Computed values

Ge<sub>3</sub>Ta<sub>4</sub>V [C2/c], neutral germanium vacancy defect (next to 2 Ge and 8 Ta), 32-atom host supercell, chemical potentials taken from the elemental phases
functional: r2SCAN
defect formation energy: 1.54 eV

Au<sub>9</sub>Ti [C2/m]
functional: PBEsol
remark: without LO-TO splitting
top optical phonon: 206 cm⁻¹

Hf<sub>4</sub>Ni<sub>3</sub>P<sub>8</sub> [P-4m2]
functional: HSE06
energy of formation: -0.99 eV per atom

Hf4SSeTe6 [Pm], In_Hf center (site 2 of 4), 25% In-doped
functional: r2SCAN+D3(BJ)
lattice constant a: 6.613 Å
lattice constant b: 3.884 Å
mean distance from the doped site to its 6 nearest neighbours: 2.926 Å
change in volume per atom: 2.434 %

As<sub>2</sub>Sc<sub>3</sub>Se [C2/m]
functional: MS0
density of states within about 0.4 eV of the Fermi level: 0.297 states/eV per atom

AuBiCuIn (11-20) surface [P3m1], film 4.3 angstroms in thickness
functional: PBEsol
surface energy: 0.75 J/m²

Ca2PtAu [P4/mmm], (110) surface, 9.9 Å film
functional: r2SCAN
remark: doubtful
density of states within about 0.2 eV of the Fermi level: 0.459 states/eV per atom

As<sub>2</sub>Ga<sub>5</sub>InP<sub>4</sub> [C222], neutral native gallium interstitial, 24-atom host supercell, chemical potentials taken from the elemental phases
functional: PBEsol
defect formation energy: 3.05 eV

cadmium sulphide [Cm], selenium substitutional on sulfur (site 4 of 6), 1 of 24 replaced
functional: LDA
remark: doubtful: it includes the strain energy of another functional's geometry
substitution energy: 0.33 eV

ZnSe [Pmmn], (010) surface, 6.1 Å film
functional: r2SCAN
computed band gap: 2.38 eV
experiment: bulk ZnSe (F-43m): band gap = 2.7 eV (bulk)

CdF<sub>6</sub>MgRb<sub>2</sub> [Fm-3m]
functional: HSE06
computed band gap: 7.29 eV

AsLi<sub>2</sub>NaO<sub>4</sub> [Pmn2<sub>1</sub>], chlorine substitutional on oxygen (site 2 of 3), 1 of 16 replaced
functional: DD-PBE0
computed gap between filled and empty levels: 3.803 eV
net spin moment of the cell: 1 μB
largest spin moment on one atom: 0.281 μB